Computed values

| compound | symmetry | case | method | remark | result |
|---|---|---|---|---|---|
| cubic lithium perrhenate | Fd$\bar{3}$m | - | r²SCAN | - | harmonic mean of the directional hole effective masses 2.611 m_0; Hill shear modulus 11.88 GPa; Young's modulus (Voigt–Reuss–Hill average) 32.51 GPa; Poisson's ratio (Voigt–Reuss–Hill average) 0.368; polycrystalline longitudinal sound velocity 3.301 km/s |
| HfGeZr2S8 | C222 | - | GGA-PBE | doubtful | harmonic mean of the directional hole effective masses 0.908 m_0 |
| cubic cesium rubidium hafnium chloride CsRbHfCl$_{6}$ | F$\bar{4}$3m | - | GGA-PBE | doubtful | harmonic mean of the directional hole effective masses 2.170 m_0 |
| trigonal WMoSSe$_{3}$ | P3m1 | +3% equibiaxial strain in (0001), other strain components zero | PBE+D3(BJ) | doubtful: the gap is so narrow that the bands may be inverted | harmonic mean of the directional hole effective masses 0.761 m_0 |
| monoclinic CsLiH$_{4}$SO$_{5}$ | Cm | (001) plane strained biaxially by +3% | GGA-PBE | doubtful | harmonic mean of the directional hole effective masses 3.419 m_0 |
| rock-salt calcium telluride | Fm$\bar{3}$m | at 0.5 GPa | PW91 | - | harmonic mean of the directional hole effective masses 0.327 m_0 |
| orthorhombic tungsten chromium oxide WCrO$_{6}$ | Cmm2 | - | LAK | doubtful | harmonic mean of the directional hole effective masses 1.845 m_0 |
| tetragonal lanthanum copper hafnium oxide LaCuHf$_{2}$O$_{6}$ | P4/mmm | - | revPBE | doubtful | harmonic mean of the directional hole effective masses 3.545 m_0 |
| orthorhombic GeSi$_{2}$O$_{6}$ | C222 | uniaxial [001] strain of +1.6%, laterally clamped | GGA-PBE | doubtful: the differences between the cells may be largely numerical noise or rounding | harmonic mean of the directional hole effective masses 2.961 m_0 |
| monoclinic tin silicide SnSi$_{5}$ | P2$_{1}$/m | (001) plane strained biaxially by +1% | r²SCAN | - | harmonic mean of the directional hole effective masses 0.236 m_0; energy relative to the unstrained structure 2.642 meV/atom; mean biaxial stress (tension positive) 1.867 GPa |
| monoclinic sodium carbonate | - | (001) plane strained biaxially by +0.75% | GGA-PBEsol | doubtful | harmonic mean of the directional hole effective masses 3.008 m_0 |
| Na2Cu2SeTe | P4mm | - | GGA-PBEsol | - | harmonic mean of the directional hole effective masses 0.175 m_0 |
| trigonal ZrSi$_{5}$C$_{6}$ | P3m1 | - | DFT-LDA | - | harmonic mean of the directional hole effective masses 0.264 m_0 |
| Al3B5N8 | Pmm2 | at 0.5 GPa | DFT-LDA | doubtful | harmonic mean of the directional hole effective masses 1.124 m_0 |
| monoclinic ordered Sc$_{0.8}$In$_{0.2}$N | C2/m | - | optB88-vdW | - | harmonic mean of the directional hole effective masses 0.511 m_0 |
| orthorhombic Y$_{2}$NBr$_{3}$ | Ibam | at 1.5 GPa | r²SCAN | - | harmonic mean of the directional hole effective masses 0.664 m_0 |
| rutile tin dioxide | P4$_{2}$/mnm | (110) plane strained biaxially by +0.75% | r²SCAN | - | harmonic mean of the directional hole effective masses 1.443 m_0; energy relative to the unstrained structure 2.024 meV/atom; mean biaxial stress (tension positive) 3.950 GPa |
| monoclinic indium disilicate | C2/m | -1.2% [100] uniaxial strain | PBE+D3 | doubtful | harmonic mean of the directional hole effective masses 2.146 m_0 |
| collinsite (Ca$_{2}$MgH$_{4}$P$_{2}$O$_{10}$) | - | (001) plane strained biaxially by +1% | GGA-PBEsol | doubtful | harmonic mean of the directional hole effective masses 3.073 m_0 |
| cubic yttrium zirconate | Fd$\bar{3}$m | (001) plane strained biaxially by -0.8% | r2SCAN+rVV10 | doubtful | harmonic mean of the directional hole effective masses 0.854 m_0 |
| rhombohedral indium gallium aluminum phosphide In$_{2}$GaAlP$_{4}$ | R3m | - | vdW-DF2 | - | harmonic mean of the directional hole effective masses 0.191 m_0 |
| InAl2PAs2 | I-4m2 | - | GGA-PBE | - | harmonic mean of the directional hole effective masses 0.205 m_0 |
| CsCdF2I | #47 | lattice fixed to that of CsPbF2I | PBE+D3(BJ) | - | harmonic mean of the directional hole effective masses 1.444 m_0 |
| tetragonal hafnium germanate | I4$_{1}$/a | -0.5% [100] uniaxial strain | RPBE | doubtful | harmonic mean of the directional hole effective masses 1.477 m_0 |